DFT results

InAgAu (I4mm)
functional: LDA
remark: doubtful: it includes the strain energy of another functional's geometry
formation energy: -0.10 eV per atom